| Compound | Space group | System | Functional | Cell volume per atom [Å3/atom] |
|---|---|---|---|---|
| Zn2Cu4MnMg | No. 123 | -1.5% biaxial strain in the (100) plane | GGA-PBEsol | 12.6 |